Relaxed structures from a DFT study of Zr on Si's site at the perfect 60° dislocation in Si (Fd-3m)

They can include metastable forms and reference structures, such as a clean host or a free molecule. Learned potentials proposed many of the starting structures, and made any amorphous part.

The defect in the dipole's cell (Si575Zr, charge +1), relaxed in r2SCAN:
576
Lattice="18.2425 -18.9558 -1.0481 21.6862 18.9558 0.6063 0 0 15.3992" pbc="T T T"
Si 23.807 -0.436 -0.185
Si 25.949 0.38 -0.245
Si 17.625 -2.762 -0.064
Si 19.82 -16.201 0.013
Si 22.106 -15.403 0.025
Si 22.26 -5.933 0.049
Si 15.473 -3.598 0.005
Si 22.102 -3.567 -0.034
Si 24.32 -2.765 -0.013
Si 15.472 -15.434 0.068
Si 15.636 -13.083 0.138
Si 22.274 -13.034 0.073
Si 17.842 -12.252 0.091
Si 24.548 -12.271 0.113
Si 17.89 -9.892 0.108
Si 24.595 -9.876 0.11
Si 20.101 -9.088 0.083
Si 13.498 -6.835 0.146
Si 20.047 -6.724 0.051
Si 26.844 -6.651 0.123
Si 15.641 -5.951 0.086
Si 29.105 -3.293 0.136
Si 11.297 -3.176 0.143
Si 13.54 -9.154 0.177
Si 26.852 -9.076 0.169
Si 29.095 -5.75 0.185
Si 11.341 -9.887 0.347
Si 10.89 -0.928 0.331
Si 31.545 -2.61 0.378
Si 9.129 -6.143 0.482
Si 38.793 -0.424 0.52
Si 32.214 -0.288 0.478
Si 34.499 0.394 0.547
Si 6.915 -6.788 0.604
Si 9.143 -3.857 0.592
Si 34.94 2.73 0.731
Si 4.992 -2.745 0.758
Si 30.812 3.83 0.895
Si 33.029 6.762 0.888
Si 5.434 -0.409 0.972
Si 7.708 0.313 1.04
Si 1.142 0.412 0.977
Si 30.815 6.117 1.02
Si 8.4 2.621 1.135
Si 28.603 9.86 1.137
Si 10.841 3.292 1.341
Si 10.841 5.745 1.296
Si 26.461 6.775 1.3
Si 13.087 9.062 1.316
Si 26.411 9.106 1.286
Si 24.303 13.067 1.347
Si 28.687 3.096 1.378
Si 24.489 3.56 1.444
Si 17.677 5.912 1.43
Si 24.309 5.916 1.372
Si 13.094 6.636 1.359
Si 19.89 6.707 1.425
Si 19.837 9.072 1.399
Si 15.343 9.865 1.376
Si 22.049 9.874 1.371
Si 22.097 12.235 1.397
Si 15.389 12.26 1.379
Si 17.664 13.022 1.417
Si 24.46 15.419 1.423
Si 15.621 2.726 1.491
Si 22.324 2.74 1.52
Si 17.831 3.546 1.508
Si 17.83 15.391 1.47
Si 20.116 16.188 1.48
Si 13.972 -0.456 1.673
Si 20.531 -0.418 1.717
Si 16.111 0.389 1.659
Si 22.71 0.397 1.728
Si 29.234 0.796 1.678
Si 27.241 -0.328 1.792
Si 18.754 -15.401 1.949
Si 18.752 -3.569 1.878
Si 25.549 -3.509 1.95
Si 14.374 -2.806 1.923
Si 20.939 -2.765 1.867
Si 16.516 -16.239 1.974
Si 18.93 -13.041 2.006
Si 21.168 -12.24 1.999
Si 21.22 -9.872 2.008
Si 16.8 -9.095 2.039
Si 23.459 -9.084 2.024
Si 16.738 -6.742 2.012
Si 23.421 -6.704 1.987
Si 18.923 -5.929 1.967
Si 25.657 -5.892 2.026
Si 12.362 -3.907 2.047
Si 27.803 -2.643 2.014
Si 14.59 -12.255 2.073
Si 14.617 -9.92 2.099
Si 27.976 -9.921 2.113
Si 30.231 -6.616 2.137
Si 12.436 -6.189 2.123
Si 10.239 -9.163 2.308
Si 32.521 -5.878 2.255
Si 32.648 -3.492 2.297
Si 10.23 -6.863 2.369
Si 34.994 -2.762 2.361
Si 5.866 -5.965 2.55
Si 8.125 -2.95 2.55
Si 35.514 -0.433 2.46
Si 37.777 0.377 2.469
Si 31.393 0.689 2.461
Si 5.939 -3.638 2.652
Si 33.989 3.631 2.684
Si 10.843 -0.895 2.775
Si 31.788 2.968 2.787
Si 34.074 5.956 2.786
Si 2.188 -0.395 2.904
Si 4.476 0.407 2.94
Si 8.565 -0.667 2.961
Si 4.953 2.744 2.998
Si 29.718 6.83 2.982
Si 29.699 9.131 3.039
Si 7.299 3.466 3.062
Si 7.421 5.857 3.095
Si 27.555 6.038 3.228
Si 9.71 6.6 3.199
Si 11.964 9.905 3.222
Si 25.317 9.918 3.205
Si 12.147 2.627 3.32
Si 14.285 5.878 3.304
Si 16.52 6.693 3.341
Si 23.2 6.716 3.299
Si 16.481 9.073 3.309
Si 23.142 9.073 3.284
Si 18.72 9.86 3.323
Si 18.772 12.229 3.339
Si 25.349 12.25 3.251
Si 21.013 13.029 3.331
Si 25.555 2.776 3.402
Si 14.394 3.496 3.38
Si 21.185 3.554 3.429
Si 27.636 3.712 3.358
Si 21.012 5.913 3.351
Si 21.19 15.39 3.395
Si 23.432 16.223 3.373
Si 12.686 0.308 3.5
Si 18.997 2.747 3.45
Si 17.216 -0.423 3.625
Si 19.382 0.399 3.615
Si 23.901 -0.405 3.679
Si 26.063 0.466 3.662
Si 15.485 -3.6 3.85
Si 22.106 -3.56 3.814
Si 17.633 -2.766 3.792
Si 24.322 -2.749 3.838
Si 19.822 -16.198 3.865
Si 15.477 -15.432 3.913
Si 22.104 -15.395 3.874
Si 22.273 -13.029 3.923
Si 17.846 -12.252 3.941
Si 20.103 -9.087 3.931
Si 20.05 -6.721 3.897
Si 15.641 -5.955 3.941
Si 22.263 -5.927 3.897
Si 11.22 -2.995 3.855
Si 15.639 -13.077 3.981
Si 24.547 -12.267 3.961
Si 17.892 -9.891 3.957
Si 24.595 -9.874 3.958
Si 26.851 -9.077 4.019
Si 26.844 -6.652 3.975
Si 29.099 -5.77 4.041
Si 29.097 -3.322 3.997
Si 13.547 -9.18 4.056
Si 13.513 -6.87 4.051
Si 11.341 -9.902 4.202
Si 31.533 -2.655 4.221
Si 9.138 -6.094 4.319
Si 6.923 -6.753 4.446
Si 9.136 -3.796 4.416
Si 38.81 -0.432 4.384
Si 32.187 -0.345 4.362
Si 34.484 0.397 4.39
Si 5.015 -2.746 4.624
Si 34.939 2.735 4.582
Si 33.022 6.747 4.742
Si 1.135 0.415 4.827
Si 30.809 3.793 4.779
Si 5.532 -0.421 4.863
Si 30.807 6.089 4.87
Si 7.876 0.292 4.978
Si 8.432 2.628 4.996
Si 28.6 9.896 4.982
Si 26.424 6.86 5.11
Si 26.395 9.17 5.116
Si 10.857 3.3 5.2
Si 10.848 5.749 5.151
Si 24.297 5.938 5.226
Si 13.099 6.638 5.21
Si 13.09 9.062 5.167
Si 19.836 9.073 5.248
Si 15.346 9.86 5.229
Si 22.05 9.875 5.217
Si 22.098 12.238 5.246
Si 15.394 12.252 5.234
Si 24.308 13.065 5.199
Si 15.609 2.727 5.336
Si 28.725 2.97 5.299
Si 24.446 3.582 5.31
Si 17.673 5.91 5.278
Si 19.887 6.707 5.272
Si 17.668 13.014 5.27
Si 17.84 15.38 5.327
Si 24.473 15.42 5.282
Si 20.121 16.182 5.333
Si 22.297 2.749 5.372
Si 17.826 3.542 5.354
Si 13.836 -0.5 5.494
Si 16.002 0.378 5.49
Si 22.699 0.405 5.543
Si 20.537 -0.417 5.552
Si 18.756 -3.572 5.731
Si 20.94 -2.763 5.716
Si 27.25 -0.326 5.653
Si 16.519 -16.235 5.823
Si 18.757 -15.403 5.802
Si 23.417 -6.706 5.838
Si 18.93 -5.931 5.818
Si 12.289 -3.736 5.81
Si 25.54 -3.511 5.797
Si 14.376 -2.808 5.76
Si 18.93 -13.042 5.858
Si 14.599 -12.274 5.927
Si 21.169 -12.241 5.852
Si 21.219 -9.873 5.859
Si 16.804 -9.095 5.889
Si 23.458 -9.086 5.875
Si 16.746 -6.741 5.863
Si 12.388 -6.06 5.938
Si 25.652 -5.893 5.878
Si 27.789 -2.644 5.859
Si 14.632 -9.948 5.959
Si 27.976 -9.918 5.964
Si 30.234 -6.621 5.994
Si 10.242 -9.14 6.147
Si 32.524 -5.881 6.107
Si 10.222 -6.839 6.208
Si 32.649 -3.495 6.154
Si 34.996 -2.764 6.209
Si 35.504 -0.432 6.309
Si 37.776 0.38 6.318
Si 31.381 0.655 6.297
Si 5.882 -5.953 6.406
Si 8.188 -2.947 6.423
Si 29.093 0.878 6.4
Si 5.984 -3.624 6.516
Si 34.006 3.626 6.545
Si 31.818 2.943 6.646
Si 34.079 5.952 6.637
Si 2.165 -0.396 6.742
Si 4.435 0.416 6.754
Si 4.949 2.748 6.842
Si 29.709 6.858 6.812
Si 8.768 -0.722 6.918
Si 7.297 3.48 6.903
Si 7.419 5.866 6.941
Si 29.702 9.156 6.876
Si 27.503 6.181 7.033
Si 9.709 6.605 7.048
Si 27.57 3.898 7.082
Si 23.14 9.087 7.136
Si 11.966 9.903 7.075
Si 25.318 9.93 7.064
Si 25.359 12.261 7.107
Si 12.153 2.596 7.18
Si 25.56 2.79 7.231
Si 14.395 3.486 7.234
Si 14.284 5.871 7.157
Si 21.008 5.918 7.202
Si 16.519 6.688 7.194
Si 23.193 6.732 7.151
Si 16.481 9.068 7.163
Si 18.721 9.856 7.176
Si 18.771 12.225 7.195
Si 21.011 13.024 7.183
Si 21.183 15.385 7.249
Si 23.42 16.22 7.22
Si 18.986 2.748 7.3
Si 21.169 3.558 7.282
Si 17.202 -0.42 7.437
Si 12.752 0.283 7.425
Si 19.373 0.398 7.439
Si 23.812 -0.405 7.502
Si 25.954 0.438 7.47
Si 17.622 -2.761 7.635
Si 19.82 -16.203 7.721
Si 22.106 -15.404 7.729
Si 22.26 -5.927 7.749
Si 15.472 -3.596 7.704
Si 22.102 -3.561 7.663
Si 24.311 -2.74 7.683
Si 15.488 -15.435 7.77
Si 15.641 -13.083 7.839
Si 22.274 -13.035 7.776
Si 17.845 -12.251 7.791
Si 24.548 -12.271 7.814
Si 17.892 -9.891 7.808
Si 24.595 -9.877 7.81
Si 20.102 -9.087 7.783
Si 13.5 -6.83 7.845
Si 20.048 -6.723 7.75
Si 26.843 -6.65 7.825
Si 15.642 -5.949 7.785
Si 29.096 -3.308 7.843
Si 11.299 -3.172 7.842
Si 13.543 -9.148 7.875
Si 26.851 -9.076 7.87
Si 29.097 -5.761 7.89
Si 11.344 -9.877 8.044
Si 10.891 -0.925 8.031
Si 31.538 -2.636 8.071
Si 9.13 -6.136 8.181
Si 38.794 -0.427 8.25
Si 32.215 -0.325 8.221
Si 6.915 -6.776 8.303
Si 9.145 -3.852 8.291
Si 34.496 0.393 8.252
Si 34.96 2.727 8.434
Si 4.993 -2.746 8.46
Si 30.798 3.854 8.591
Si 33.03 6.775 8.581
Si 5.435 -0.41 8.674
Si 7.709 0.312 8.741
Si 1.144 0.408 8.693
Si 30.815 6.137 8.696
Si 8.4 2.621 8.835
Si 28.597 9.876 8.835
Si 29.035 0.932 8.86
Si 28.633 3.187 8.981
Si 10.842 3.291 9.041
Si 10.842 5.744 8.997
Si 26.414 6.862 8.983
Si 13.089 9.058 9.018
Si 26.388 9.168 8.982
Si 24.442 3.587 9.139
Si 17.678 5.913 9.131
Si 24.288 5.941 9.074
Si 13.096 6.633 9.06
Si 19.89 6.709 9.126
Si 19.838 9.072 9.101
Si 15.345 9.861 9.082
Si 22.05 9.876 9.072
Si 22.098 12.236 9.098
Si 15.391 12.255 9.091
Si 17.666 13.018 9.125
Si 24.305 13.064 9.051
Si 24.461 15.416 9.126
Si 15.623 2.727 9.193
Si 22.293 2.75 9.218
Si 17.832 3.547 9.21
Si 17.831 15.387 9.187
Si 20.117 16.185 9.189
Si 13.973 -0.454 9.374
Si 20.505 -0.418 9.404
Si 27.171 -0.3 9.413
Si 16.113 0.39 9.361
Si 22.67 0.405 9.397
Si 18.75 -3.57 9.576
Si 25.54 -3.498 9.641
Si 14.376 -2.803 9.623
Si 20.934 -2.762 9.563
Si 16.507 -16.241 9.686
Si 18.748 -15.403 9.655
Si 18.926 -13.042 9.708
Si 21.166 -12.24 9.7
Si 21.219 -9.872 9.708
Si 16.797 -9.098 9.737
Si 23.457 -9.082 9.724
Si 16.737 -6.745 9.711
Si 23.419 -6.702 9.685
Si 18.921 -5.93 9.666
Si 25.653 -5.884 9.725
Si 12.363 -3.903 9.747
Si 27.782 -2.609 9.696
Si 14.58 -12.262 9.769
Si 14.614 -9.925 9.797
Si 27.975 -9.922 9.813
Si 30.228 -6.621 9.841
Si 12.439 -6.184 9.822
Si 10.243 -9.154 10.005
Si 32.514 -5.872 9.961
Si 32.625 -3.481 10.016
Si 31.134 0.708 10.033
Si 10.233 -6.856 10.068
Si 34.974 -2.756 10.067
Si 35.45 -0.42 10.199
Si 37.737 0.379 10.185
Si 5.867 -5.964 10.254
Si 8.127 -2.949 10.251
Si 5.941 -3.638 10.355
Si 31.772 2.936 10.442
Si 33.972 3.612 10.368
Si 10.845 -0.894 10.476
Si 34.063 5.943 10.475
Si 2.195 -0.4 10.612
Si 4.48 0.405 10.643
Si 8.568 -0.667 10.662
Si 4.955 2.742 10.7
Si 29.723 6.845 10.664
Si 29.703 9.143 10.731
Si 7.3 3.466 10.762
Si 7.421 5.856 10.795
Si 27.588 3.842 10.943
Si 27.529 6.135 10.88
Si 9.71 6.599 10.898
Si 11.963 9.901 10.923
Si 25.314 9.927 10.926
Si 12.149 2.626 11.022
Si 14.287 5.877 11.006
Si 16.522 6.691 11.045
Si 23.195 6.726 11.007
Si 16.483 9.071 11.014
Si 23.139 9.081 10.991
Si 18.722 9.857 11.028
Si 18.775 12.226 11.045
Si 25.348 12.255 10.964
Si 21.016 13.025 11.035
Si 25.549 2.805 11.067
Si 14.396 3.495 11.082
Si 21.181 3.557 11.137
Si 21.01 5.915 11.058
Si 21.193 15.387 11.101
Si 23.436 16.218 11.078
Si 12.689 0.308 11.202
Si 18.996 2.748 11.157
Si 17.22 -0.421 11.329
Si 23.858 -0.398 11.329
Si 19.386 0.4 11.317
Si 26 0.475 11.287
Si 15.486 -3.599 11.55
Si 22.106 -3.558 11.509
Si 17.635 -2.765 11.492
Si 24.321 -2.739 11.534
Si 19.82 -16.199 11.566
Si 15.443 -15.439 11.615
Si 22.102 -15.396 11.574
Si 22.271 -13.03 11.623
Si 17.834 -12.257 11.64
Si 20.099 -9.089 11.631
Si 20.047 -6.723 11.596
Si 15.643 -5.954 11.641
Si 22.261 -5.926 11.596
Si 11.22 -2.995 11.556
Si 15.623 -13.084 11.68
Si 24.545 -12.268 11.66
Si 17.887 -9.895 11.657
Si 24.592 -9.876 11.657
Si 26.847 -9.077 11.717
Si 26.835 -6.655 11.674
Si 29.084 -5.766 11.734
Si 29.076 -3.319 11.68
Si 13.55 -9.178 11.754
Si 13.515 -6.869 11.75
Si 11.346 -9.898 11.897
Si 31.482 -2.608 11.919
Si 9.139 -6.095 12.02
Si 6.926 -6.758 12.149
Si 9.137 -3.797 12.117
Si 38.8 -0.43 12.082
Si 31.918 -0.245 12.065
Si 34.312 0.414 12.087
Si 5.018 -2.747 12.326
Si 34.894 2.728 12.285
Si 30.834 3.799 12.429
Si 33.03 6.752 12.434
Si 1.129 0.416 12.525
Si 30.822 6.088 12.541
Si 5.538 -0.422 12.564
Si 7.881 0.291 12.679
Si 8.434 2.627 12.696
Si 28.751 2.901 12.671
Si 28.607 9.888 12.684
Si 26.436 6.842 12.82
Si 26.403 9.159 12.834
Si 10.857 3.3 12.9
Si 10.848 5.749 12.851
Si 24.302 5.94 12.928
Si 13.099 6.638 12.911
Si 13.089 9.062 12.868
Si 15.344 9.863 12.93
Si 22.051 9.874 12.925
Si 15.39 12.257 12.936
Si 24.31 13.061 12.911
Si 15.611 2.725 13.04
Si 24.465 3.586 12.994
Si 17.674 5.907 12.983
Si 19.889 6.704 12.979
Si 19.838 9.07 12.953
Si 22.1 12.235 12.951
Si 17.665 13.017 12.97
Si 17.831 15.384 13.027
Si 24.477 15.416 12.988
Si 20.115 16.184 13.032
Si 22.312 2.751 13.076
Si 17.828 3.539 13.061
Si 13.839 -0.502 13.196
Si 27.152 -0.377 13.168
Si 16.006 0.376 13.195
Si 22.717 0.407 13.233
Si 20.55 -0.415 13.257
Si 18.759 -3.572 13.431
Si 20.944 -2.764 13.415
Si 16.501 -16.236 13.518
Si 18.744 -15.405 13.498
Si 21.163 -12.245 13.55
Si 23.411 -6.714 13.535
Si 18.93 -5.932 13.518
Si 12.288 -3.739 13.511
Si 25.538 -3.52 13.493
Si 14.376 -2.81 13.461
Si 27.773 -2.644 13.543
Si 18.923 -13.045 13.555
Si 14.581 -12.286 13.628
Si 21.214 -9.877 13.558
Si 16.798 -9.101 13.589
Si 23.452 -9.092 13.574
Si 16.745 -6.744 13.563
Si 12.387 -6.064 13.638
Si 25.643 -5.904 13.579
Si 14.625 -9.957 13.658
Si 27.975 -9.916 13.661
Si 30.228 -6.611 13.687
Si 10.245 -9.15 13.846
Si 32.514 -5.86 13.8
Si 32.627 -3.465 13.842
Si 10.221 -6.846 13.908
Si 34.978 -2.75 13.901
Si 35.445 -0.411 13.97
Si 37.738 0.383 13.998
Si 5.884 -5.959 14.108
Si 8.188 -2.949 14.124
Si 31.04 0.648 14.097
Si 5.985 -3.629 14.218
Si 33.94 3.602 14.249
Si 31.743 2.885 14.33
Si 34.058 5.93 14.336
Si 2.169 -0.394 14.435
Si 4.438 0.417 14.45
Si 4.951 2.748 14.54
Si 29.751 6.834 14.506
Si 8.768 -0.725 14.619
Si 7.298 3.481 14.602
Si 7.419 5.867 14.64
Si 29.706 9.138 14.576
Zr 28.457 1.273 14.653
Si 27.56 6.123 14.724
Si 9.708 6.607 14.746
Si 27.652 3.822 14.754
Si 23.145 9.079 14.841
Si 11.963 9.909 14.772
Si 25.329 9.908 14.782
Si 25.365 12.246 14.817
Si 12.151 2.595 14.88
Si 25.59 2.767 14.906
Si 14.392 3.485 14.935
Si 14.283 5.87 14.857
Si 21.017 5.911 14.907
Si 16.517 6.687 14.894
Si 23.203 6.724 14.858
Si 16.48 9.068 14.861
Si 18.718 9.856 14.876
Si 18.77 12.225 14.891
Si 21.009 13.024 14.883
Si 21.183 15.386 14.945
Si 23.42 16.223 14.918
Si 18.997 2.746 15.005
Si 21.185 3.55 14.988
Si 17.214 -0.42 15.142
Si 12.75 0.281 15.124
Si 19.391 0.397 15.147
